Compound, Space group, System, Functional, Remark, Isotropic ¹⁷⁷Hf hyperfine coupling a [MHz], Axial ¹⁷⁷Hf hyperfine coupling b (A∥ = a + 2b) [MHz]
monoclinic HfO2, "P2_1/c, #14", "zirconium substitutional on hafnium, charge -1, spin 1/2, about C1 symmetry, nucleus: Hf with 7 O at 2.05 to 2.25 Å, 3.57 Å from the atom with the most spin", PBEsol on HSE06 geometries, "hardly checked against measurements for such a metal; the orbital term is left out, and may be large; the isotropic part lacks core polarization", 6.25, 0.33